| crystal | symmetry | method | occupation n_5d per Pt atom | occupied Pt 5d band centre relative to EF [eV] | occupation n_4d per Ag atom | occupied Ag 4d band centre relative to EF [eV] | occupation n_5s per Sn atom | occupied Sn 5s band centre relative to EF [eV] |
|---|---|---|---|---|---|---|---|---|
| Pt9AgSn2 | P4/mmm, No. 123 | r2SCAN meta-GGA | 9.0 | -3.19 | 9.8 | -4.20 | 1.4 | -8.12 |